Computed values

Compound & Space group & Theory & Remark & Average electron speed at the Fermi level [10⁵ m/s] \\
\hline
InBPSb & Pmmm & WC & doubtful & 9.321 \\
ZrIr2Co & P4/mmm & LDA & - & 3.751 \\